Calculated properties

When Hf-site Co in ordered Hf0.5Zr0.5O2 (Pc) (polar orthorhombic phase, Hf and Zr in alternate (001) planes, charge 0, spin 5/2, about C1 symmetry) is calculated with r2SCAN on HSE06 geometries (remark: a lower, rearranged state exists), the net spin on all the Co atoms is 3.13 electrons, the net spin on all the Hf atoms is 0.00 electrons, the net spin on all the O atoms is 1.87 electrons and the net spin on all the Zr atoms is 0.00 electrons.